Calculated properties

At the DFT-r2SCAN level, trigonal Ag₄Au₉Ga₂ [P31m] shows a bulk modulus B_0 of 130 GPa.